formula; space group; method; result
CoNi5Ir6; Immm, no. 71; DFT (r2SCAN); "average Bader volume per Co atom 9.3 Å3; average Bader volume per Ni atom 9.5 Å3; average Bader volume per Ir atom 15.5 Å3"
ordered Cs2.5Li0.5Bi; P63/mmc, no. 194; r2SCAN+rVV10; "average Bader volume per Cs atom 47.1 Å3; average Bader volume per Li atom 5.2 Å3; average Bader volume per Bi atom 81.7 Å3"
MgZr4In; Cmmm, no. 65; DFT (r2SCAN); "average Bader volume per Mg atom 7.3 Å3; average Bader volume per Zr atom 23.3 Å3; average Bader volume per In atom 35.5 Å3"
Ti3Ir5; Cmmm, no. 65; DFT (r2SCAN); "average Bader volume per Ti atom 8.5 Å3; average Bader volume per Ir atom 18.3 Å3"
potassium yttrium sulfate (KY(SO4)2); P-3, no. 147; DFT (r2SCAN); "average Bader volume per K atom 21.0 Å3; average Bader volume per Y atom 12.6 Å3; average Bader volume per S atom 3.5 Å3; average Bader volume per O atom 17.7 Å3"
CaGe(BO3)2; C2/c, no. 15; DFT (r2SCAN); "average Bader volume per Ca atom 11.8 Å3; average Bader volume per Ge atom 6.0 Å3; average Bader volume per B atom 1.5 Å3; average Bader volume per O atom 13.5 Å3"
Mg3Au2Zn9; Immm; DFT (r2SCAN); "average Bader volume per Mg atom 7.0 Å3; average Bader volume per Au atom 25.8 Å3; average Bader volume per Zn atom 17.9 Å3"
Nd3CBr5; P-1; r2SCAN+rVV10; "average Bader volume per Nd atom 20.6 Å3; average Bader volume per C atom 15.3 Å3; average Bader volume per Br atom 38.3 Å3"